* ScCsS₂ [P6₃/mmc, no. 194], uniaxial [11̄00] strain of -1.5%: DFT-LDA (remark: without LO-TO splitting) maximum zone-center phonon frequency (no LO-TO splitting) 375 cm^-1
* Ru₂YGeSi [I4mm, no. 107], (001) biaxial strain, ε = +3%: rMS-RPBEl energy relative to the unstrained structure 27.69 meV atom⁻¹, mean in-plane stress σ_∥ (positive = tensile) 8.346 GPa
* Sn₄Se₃S [Cm, no. 8]: GGA-PBEsol ΔH_f -0.34 eV/atom
* NbMoS4 [Amm2]: r²SCAN+D3(BJ) electronic density of states near the Fermi level (within about 0.2 eV) 0.442 states/eV per atom